Computed values

AM05 gives AlB₂ in P6/mmm (-4.5% biaxial strain in the (0001) plane) a density of states within about 0.2 eV of the Fermi level of 0.125 states/eV per atom.